Computed values

Within HSE06 ΔSCF on r2SCAN+rVV10 geometries, an O atom (in a molecule with no bond to the surface; bonded to C and Si; one of 3 alike) of intact adsorbed (3-aminopropyl)triethoxysilane on am-SiO₂ with a surface concentration of 4.1 Si-CH₃ moieties per nm² (coverage = 0.69/nm2) (remark: not checked against measurements; one small patch, and a learned potential made the glass) is found to have a core-level O 1s binding-energy shift (relative to O bonded to C and Si in gaseous APTES) of -0.37 eV.

RhCl(PF₃)₂(ads) → RhCl(PF₃)(ads) + PF₃(ads) on B-covered Rh(111), initial B coverage 23.5 atoms nm⁻² (supercell area of 1.57 nm²) was studied in optB88-vdW//rev-vdW-DF2 (remark: the same calculation in rev-vdW-DF2 missed its lab check on clean surfaces' barriers; the surface itself rearranges; a bond is so stretched that an adsorbate may be little more than its pieces; the layer rearranges into a higher form than its reference, and a lower one may exist; it may split as it lands; the layer has a lower arrangement that the search missed; the barrier may be far too high, as the path may not begin at the reactant's lowest pose; the search may have missed a lower arrangement of the layer), where its intrinsic activation energy of the surface step, from the adsorbed reactant equals 0.99 eV.

Within harmonic transition-state theory on rev-vdW-DF2, the reaction Al(dmap)(CH3)* → Al(dmap)* + CH3* on Al-terminated NiAl(100) (dmap: 1-dimethylamino-2-propoxide) (remark: this method missed its lab check on barriers; no saddle was found on the path) is found to have a log10 of the forward rate constant in s⁻¹ at 200 °C of 10.9, a log10 of the forward rate constant in s⁻¹ at 300 °C of 11.3, a log10 of the forward rate constant in s⁻¹ at 400 °C of 11.6 and a log10 of the backward rate constant in site⁻¹ s⁻¹ at 300 °C and unit coverages of 7.0.

Within HSE06, Cl_{O}–Mg_{Zr} in baddeleyite (zirconium(IV) oxide) (charge 0, spin 1/2, on the O site with 3 Zr at a mean 2.09 Å, about C1 symmetry, nucleus: Zr with 7 O at 2.05 to 2.33 Å, 2.15 Å from the atom with the most spin) (remark: this charge is never the stable one; the isotropic part is numerically unsure by about 3 MHz; the isotropic part lacks core polarization) is found to have an isotropic ⁹¹Zr HFCC of 10.7 MHz.